Se<sub>5</sub>Y<sub>6</sub>Zn [C2/m] was studied in GGA-PBEsol, where its Debye temperature from elastic wave velocities equals 317.2 K.
Within HISS, the CrF<sub>6</sub>NaRb<sub>2</sub>(1 1 0) surface [Fm-3m] (8.9 Å thick) is found to have a conduction band minimum below the vacuum level of 1.71 eV.
The W<sub>Ti</sub> defect in Ir<sub>2</sub>Sn<sub>3</sub>Ti<sub>3</sub> [P-62m] (1/9 substitution) was studied in rev-vdW-DF2 (remark: doubtful: it includes the strain energy of another functional's geometry), where its substitution energy equals 2.11 eV.
Within r²SCAN, the AlBaCu<sub>2</sub>(10-10) surface [P6<sub>3</sub>/mmc] (7.4 Å thick) is found to have an electron work function of 3.00 eV.
AuInBi [P3m1] was studied in r²SCAN, where its C<sub>44</sub> equals 13.28 GPa, its Poisson's ratio (Hill) equals 0.418, its polycrystalline longitudinal sound velocity equals 2.785 km/s, its transverse sound velocity v<sub>t</sub> of the polycrystalline aggregate equals 1.047 km/s and its Debye temperature from elastic wave velocities equals 118.8 K.
The P<sub>Se</sub> defect (2-fold site) in PtSe<sub>4</sub>Te [C2/m] (1/24 substitution) was studied in HSE06+D3(BJ) (remark: doubtful: it includes the strain energy of another functional's geometry), where its substitution energy equals 0.37 eV.
The neutral Va<sub>Te</sub> defect (site 4 of 5) in Cd<sub>3</sub>SeTe<sub>5</sub>Zn<sub>3</sub> [P3m1] (36-atom host supercell, chemical potentials taken from the elemental phases) was studied in PET-OMat-S+D3(BJ) (machine-learned potential), where its ΔE<sub>f</sub> equals 2.01 eV.
O<sub>7</sub>PbTi<sub>3</sub> [P2<sub>1</sub>/m] was studied in HSE, where its calculated maximum bandgap in the neighbourhood of the Fermi energy equals 3.410 eV and its calculated gap between the highest occupied and lowest unoccupied levels equals 3.410 eV.
The (110) surface of ZrW2MoN2 [P4mm] (8.5 Å film) was studied in HSE12+SOC, where its electron work function equals 3.88 eV.
the Co<sub>2</sub>Fe(0 0 1) surface [C2/m] (15.8 Å thick) was studied in HSE, where its calculated band gap equals 0.00 eV.
Ga substituting for Al in H6AlO4I [C2/c] (1 in 4) was studied in r2SCAN+rVV10+SOC, where its substitution energy equals 3.32 eV.
As<sub>2</sub>Mo<sub>3</sub>P<sub>6</sub>W [Cm] was studied in PET-OMAD-S (machine-learned potential), where its formation enthalpy equals -0.50 eV/atom.
YPd9In2 [P4/mmm] was studied in AM05, where its N(E) within ~0.4 eV of E<sub>F</sub> equals 0.733 states/eV per atom.
Within DFT-LDA, a sheet of InSbSe<sub>3</sub> is found to have a calculated maximum bandgap in the neighbourhood of the Fermi energy of 0.645 eV and a calculated gap between the highest occupied and lowest unoccupied levels of 0.645 eV.
The (100) surface of FrLiZnPo2 [I-4m2] (9.1 Å film) was studied in HSE, where its calculated band gap equals 1.55 eV.
OPrSbZn [P4/nmm] was studied in GGA-PBEsol, where its maximum spin magnetic moment on a single atom equals 1.877 μ_B.
The Zn<sub>Al</sub> defect (next to 2 P and 2 Sb) in Al<sub>2</sub>Ga<sub>6</sub>P<sub>7</sub>Sb [P1] (1/4 substitution) was studied in r²SCAN, where its cell parameter a equals 3.865 angstrom, its lattice parameter b equals 8.801 angstrom, its c equals 10.39 angstrom, its mean distance between the dopant and its 4 nearest neighbours equals 2.460 angstrom and its change in average atomic volume equals -0.620 %.
A neutral Ag vacancy (site 2 of 2) in TiAg3Zn12 [P4/mmm] (32-atom cell) was studied in HSE, where its N(E) within ~0.4 eV of E<sub>F</sub> equals 0.276 states/eV per atom.
Within GGA-PBEsol, the O<sub>6</sub>SrV<sub>2</sub>(1 1 0) surface [C2/m] (6.7 Å thick) is found to have an IP of 6.77 eV.
A sheet of Al2S2Se [C2/m] (1 layer) was studied in r2SCAN+D4 (remark: doubtful), where its conduction band minimum below the vacuum level equals 3.15 eV.
The Ni<sub>Pd</sub> defect in O<sub>2</sub>PbPd [Imma] (1/8 substitution) was studied in HSE, where its N(E) within ~0.4 eV of E<sub>F</sub> equals 0.003 states/eV per atom.
Within GGA-PBEsol, the (110) surface of AgIn4 [I4/m] (19.5 Å film) (remark: doubtful: the k-mesh, or the interpolation on it, may be too coarse) is found to have a N(E) within ~0.2 eV of E<sub>F</sub> of 0.439 states/eV per atom.
Within DFT-LDA, In substituting for Sn in La4SnSb2 [I-42d] (1 in 4) (remark: doubtful: it includes the strain energy of another functional's geometry) is found to have a substitution energy of 0.87 eV.
Within HISS, the (100) surface of Zr2PtGe2 [P4/mbm] (9.8 Å film) (remark: doubtful: it includes the strain energy of another functional's geometry) is found to have a surface energy of 1.82 J/m².